hexagonal SrGaSbO (P6$_3$mc) | DFT (r2SCAN) | average frequency weighted by the Sr partial VDOS 118 cm-1 | average frequency weighted by the Ga partial VDOS 184 cm-1 | average frequency weighted by the Sb partial VDOS 121 cm-1 | average frequency weighted by the O partial VDOS 356 cm-1
tetragonal iron trialuminide (P4$_2$/mnm) | DFT (r2SCAN) | mean vibrational frequency 279 cm-1 | equivalent Debye temperature for the first phonon frequency moment 534 K | largest phonon band gap 11 cm-1 | zero-point energy 51.8 meV atom⁻¹ | c$_V$(298 K) 0.621 kJ/(kg K)
monoclinic Ca$_3$Zn$_2$P$_4$ (C2/m) | DFT (r2SCAN) | mean vibrational frequency 196 cm-1 | equivalent Debye temperature for the first phonon frequency moment 377 K | largest phonon band gap 90 cm-1 | zero-point energy 36.5 meV atom⁻¹ | c$_V$(298 K) 0.551 kJ/(kg K)
cubic Cs$_3$SbSe$_3$ (P2$_1$3) | r2SCAN+rVV10 | average frequency weighted by the Cs partial VDOS 54 cm-1 | average frequency weighted by the Sb partial VDOS 120 cm-1 | average frequency weighted by the Se partial VDOS 107 cm-1
monoclinic Ba$_3$Sc$_2$Bi$_4$ (C2/m) | r2SCAN+rVV10 | average frequency weighted by the Ba partial VDOS 72 cm-1 | average frequency weighted by the Sc partial VDOS 184 cm-1 | average frequency weighted by the Bi partial VDOS 68 cm-1
trigonal barium metatantalate (P$\bar{3}$1m) | DFT (r2SCAN) | average frequency weighted by the Ba partial VDOS 85 cm-1 | average frequency weighted by the Ta partial VDOS 170 cm-1 | average frequency weighted by the O partial VDOS 452 cm-1
half-Heusler ScPdSb | DFT (r2SCAN) | average frequency weighted by the Sc partial VDOS 206 cm-1 | average frequency weighted by the Pd partial VDOS 132 cm-1 | average frequency weighted by the Sb partial VDOS 137 cm-1
stannite-type copper manganese tin selenide | DFT (r2SCAN) | mean vibrational frequency 140 cm-1 | equivalent Debye temperature for the first phonon frequency moment 269 K | largest phonon band gap 12 cm-1 | zero-point energy 26.0 meV atom⁻¹ | c$_V$(298 K) 0.309 kJ/(kg K)
tetragonal cadmium oxide (I4/mcm) | DFT (r2SCAN) | average frequency weighted by the Cd partial VDOS 128 cm-1 | average frequency weighted by the O partial VDOS 352 cm-1
orthorhombic In$_2$CrS$_4$ (Imma) | DFT (r2SCAN) | mean vibrational frequency 193 cm-1 | equivalent Debye temperature for the first phonon frequency moment 371 K | largest phonon band gap 8 cm-1 | zero-point energy 35.9 meV atom⁻¹ | c$_V$(298 K) 0.391 kJ/(kg K)
perovskite cerium scandate | r2SCAN+U | average frequency weighted by the Ce partial VDOS 126 cm-1 | average frequency weighted by the Sc partial VDOS 295 cm-1 | average frequency weighted by the O partial VDOS 376 cm-1
cubic HfTi$_3$C$_4$ (Pm$\bar{3}$m) | DFT (r2SCAN) | average frequency weighted by the Hf partial VDOS 182 cm-1 | average frequency weighted by the Ti partial VDOS 287 cm-1 | average frequency weighted by the C partial VDOS 573 cm-1
triclinic TlBi$_2$Cl$_7$ (P$\bar{1}$) | r2SCAN+rVV10 | average frequency weighted by the Tl partial VDOS 35 cm-1 | average frequency weighted by the Bi partial VDOS 81 cm-1 | average frequency weighted by the Cl partial VDOS 150 cm-1
CuCd2(PO4)2 (P-1) | DFT (r2SCAN) | average frequency weighted by the Cu partial VDOS 216 cm-1 | average frequency weighted by the Cd partial VDOS 123 cm-1 | average frequency weighted by the P partial VDOS 630 cm-1 | average frequency weighted by the O partial VDOS 507 cm-1
K2Pb3(CO3)3F2 (P63/mmc) | r2SCAN+rVV10 | average frequency weighted by the K partial VDOS 130 cm-1 | average frequency weighted by the Pb partial VDOS 78 cm-1 | average frequency weighted by the C partial VDOS 986 cm-1 | average frequency weighted by the O partial VDOS 467 cm-1 | average frequency weighted by the F partial VDOS 180 cm-1
monoclinic BaCa$_5$Te$_6$ (C2/m) | r2SCAN+rVV10 | average frequency weighted by the Ba partial VDOS 94 cm-1 | average frequency weighted by the Ca partial VDOS 152 cm-1 | average frequency weighted by the Te partial VDOS 91 cm-1